L11 PtCu in R-3m, -2% uniaxial strain along [0001]
functional: PBE
density of electronic states g(E) within roughly 0.2 eV on either side of the Fermi level: 0.458 states/eV per atom
average Fermi velocity: 6.926 10⁵ m/s
strain energy: 4.818 meV/atom
longitudinal stress in uniaxial tension (+) or compression (−): -5.459 GPa

TaMoS2Se2 in #187
functional: r2SCAN+rVV10
remark: doubtful: the average over energy may be far from the value at the Fermi level itself, and can even change the other way
density of electronic states g(E) within roughly 0.2 eV on either side of the Fermi level: 0.413 states/eV per atom